Calculated properties

At the r2SCAN+rVV10 level, C14H18N3OP (Cmc21, no. 36) shows a calculated bandgap of 3.51 eV.
According to DFT (r2SCAN), SnAu2Y2 (P42/mnm, no. 136) has a first-neighbor distance r(Au–Au) of 2.83 Å, a minimum yttrium–gold bond distance d_min of 2.92 Å and a minimum gold–tin bond distance d_min of 3.10 Å.
At the r2SCAN+U level, MnBO3 (R-3, no. 148) shows an elastic shear modulus of 81.8 GPa, an E of 210 GPa, a negative ratio of transverse to axial strain of 0.28, a volumetric mass density of 4.12 g/cm^3, a bulk modulus of 155 GPa and a universal elastic anisotropy index of 0.89.
At the DFT (r2SCAN) level, Pt4Ba2GeAs3 (P-4m2, no. 115) shows an absolute value of the nuclear quadrupole coupling constant of germanium of 47.8 MHz and a highest pure quadrupole resonance frequency of germanium of 7.96 MHz.
According to DFT (r2SCAN), Sc2PuS4 (Cmcm) has a scandium 3d occupation number per atom of 1.7, a plutonium 6d occupation number per atom of 1.9, a plutonium 5f occupation number per atom of 5.5, a plutonium 5f band centre (filled states only, Fermi level at zero) of -0.77 eV, a sulfur 3p occupation number per atom of 4.7 and a sulfur 3p band centre (filled states only, Fermi level at zero) of -4.28 eV.
According to DFT (r2SCAN), Ti6PtN4 (Cmcm, no. 63) has a ρ × λ (worst axis) of 35.6 ×10⁻¹⁶ Ω m².
According to r2SCAN shifted to the HSE06 gap, HgAg4Ge2S7 (Cc, no. 9) has an index of refraction at 589 nm for light polarized 41° from the c-axis of 2.83, a n (E ∥ b, λ = 589 nm) of 2.84 and a RI at 589 nm (vibration direction 44° from a) of 2.97.
At the DFT (r2SCAN) level, Zn8AuCu2 (Imm2, no. 44) shows a bulk modulus B0 of 109 GPa.
At the r2SCAN+rVV10 level, C12H15ClO3 (P-1, no. 2) shows a minimum hydrogen–oxygen bond distance d_min of 1.01 Å, a minimum carbon–hydrogen bond distance d_min of 1.08 Å, a minimum carbon–oxygen bond distance d_min of 1.25 Å, a first-neighbor distance r(C–C) of 1.37 Å and a minimum carbon–chlorine bond distance d_min of 1.81 Å.
At the hybrid DFT (HSE06) level, AcOHBr2 (P21/m, no. 11) shows a calculated bandgap of 5.30 eV.
At the r2SCAN+rVV10 shifted to the HSE06 gap level, C15H14Cl2 (P-1, no. 2) shows a 589 nm refractive index along an indicatrix axis inclined at 20° to b of 1.63, a RI at 589 nm (vibration direction 47° from a) of 1.78 and an index of refraction at 589 nm for light polarized 32° from the c-axis of 2.06.
At the DFT (r2SCAN) level, Zn5Cu5Y2 (Pmmm, no. 47) shows an yttrium 4d occupation number per atom of 2.6, an yttrium 4d band centre (filled states only, Fermi level at zero) of -2.20 eV, a copper 3d occupation number per atom of 9.8, a copper 3d band centre (filled states only, Fermi level at zero) of -3.24 eV, a zinc 3d occupation number per atom of 10 and a zinc 3d band centre (filled states only, Fermi level at zero) of -7.47 eV.
At the DFT (r2SCAN) level, Ga9Ag3Sr (C2/m, no. 12) shows an interband contribution to ε2 at 3 eV of 13 and an interband contribution to ε2 at 5 eV of 3.0.
According to DFT (r2SCAN), BaSmCuS3 (Cmcm) has an electron density-of-states effective mass of 0.66 m_e, a CB effective density of states at 300 K of 1.3e+19 cm^-3, a CB1–CB2 separation of 0.50 eV, a mh* of 1.1 m_e, a density of states effective mass of holes of 1.2 m_e and a valence-band effective DOS at 300 K of 3.2e+19 cm^-3.
At the DFT (r2SCAN) level, CeCm5N6 (C2/m, no. 12) shows a free-carrier plasma frequency of 2.13 eV, a r.m.s. Fermi speed of 3.45 ×10⁵ m/s, a ρ·λ of 40.0 ×10⁻¹⁶ Ω m², a lowest plasma frequency ωp of 0.83 eV, a plasma frequency along the direction where it is highest of 2.55 eV and a product of resistivity and electron mean free path along the most favourable axis of 27.8 ×10⁻¹⁶ Ω m².
At the DFT (r2SCAN) level, Sn2ZnY6 (P-62m, no. 189) (remark: metallic, and in good metals electrons carry most of the heat) shows a ratio of bulk to shear moduli (K/G) of 1.60, a P-wave velocity VP of 4.47 km/s, a transverse wave speed cT of 2.61 km/s, a vm of 2.90 km/s, a θ_Debye of 283 K and a theoretical minimum κL of 0.58 W/(m·K).
At the DFT (r2SCAN) level, Sc3RuSi3 (C2/m) shows a real part of the dielectric function at 633 nm of 6.2 and an imaginary relative permittivity (2nk) at 633 nm of 14.
According to DFT (r2SCAN), TlCu3S3 (Pm-3n) has an average net Bader charge per Tl atom of 0.68 e, an average net Bader charge per Cu atom of 0.58 e and an average net Bader charge per S atom of -0.80 e.
At the DFT (r2SCAN) level, CaAu8Zn4 (I4/mmm) shows a minimum gold–zinc bond distance d_min of 2.67 Å and a minimum calcium–gold bond distance d_min of 3.05 Å.
According to r2SCAN+rVV10, P5N5Br10 (P-1, no. 2) has an electron effective mass at 6° from the a axis of 1.6 m_e, an effective electron mass at 13° to the [1−11] direction of 6.8 m_e and an effective electron mass at 17° to the [011] direction of 9.4 m_e.
According to hybrid DFT (HSE06), SnSiSe3 (P21/c, no. 14) has a calculated minimum vertical gap between the valence and conduction bands of 2.23 eV, a calculated energy gap including spin-orbit interaction of 2.17 eV and a calculated lowest direct bandgap including spin-orbit interaction of 2.18 eV.
At the DFT (r2SCAN) level, MgAg2Rb3F9 (P-3m1, no. 164) shows a mean atomic volume of 15.4 Å³ per atom.
According to r2SCAN+rVV10, YCeLi2Te4 (P2/m, no. 10) has an E_hull of 11 meV atom⁻¹, an E_coh of 4.26 eV/atom, a volumetric mass density of 5.28 g/cm^3 and a ΔEf with SOC of -1.511 eV/atom.
At the r2SCAN+rVV10 level, Pb2Rb2S3 (C2/c, no. 15) shows a barycentre of the filled part of the S 3p band referenced to the valence band edge Ev of -1.56 eV.
According to DFT (r2SCAN), the 193Ir Mössbauer spectrum of Zn5Pt4Ir (P4/mmm, no. 123) has an isomer shift at Ir nuclei with respect to a metallic Ir absorber of -0.79 mm/s.
At the DFT (r2SCAN) level, W4InSe8 (F-43m, no. 216) shows a bulk modulus B0 of 86 GPa.
According to DFT (r2SCAN), ReCuBa2O6 (R-3m, no. 166) has a zz component of the Cu electric-field-gradient tensor in its principal axis system of 5.40 ×10²¹ V/m², a quadrupole asymmetry parameter for copper of 0.00, an absolute value of the nuclear quadrupole coupling constant of copper of 28.7 MHz and a highest pure quadrupole resonance frequency of copper of 14.4 MHz.
At the DFT (r2SCAN) level, CrCe3N6 (Cmc21, no. 36) shows a nitrogen 2p occupation number per atom of 3.8 and a barycentre of the filled part of the N 2p band referenced to the valence band edge Ev of -2.02 eV.
At the DFT (r2SCAN) level, Ir3YbB2 (P6/mmm, no. 191) shows a magnetic moment of 0.00 μB/atom.
According to DFT (r2SCAN), AgAs3O8 (C2/m) has a silver 4d occupation number per atom of 9.9, a barycentre of the filled part of the Ag 4d band referenced to the valence band edge Ev of -1.13 eV, an arsenic 4s occupation number per atom of 0.6, a barycentre of the filled part of the As 4s band referenced to the valence band edge Ev of -11.03 eV, an arsenic 4p occupation number per atom of 1.2 and a barycentre of the filled part of the As 4p band referenced to the valence band edge Ev of -6.95 eV.
At the DFT (r2SCAN) level, Cs2CO3 (P21/c, no. 14) shows a formation energy from the elements of -1.88 eV/atom. In the lab, Cs2CO3 (P21/c) shows a formation enthalpy of -1139.7 kJ/mol (298 K).
At the DFT (r2SCAN) level, ZnNb2 (P42/mnm, no. 136) shows a real part of the dielectric function at 633 nm of -10 and an imaginary relative permittivity (2nk) at 633 nm of 27.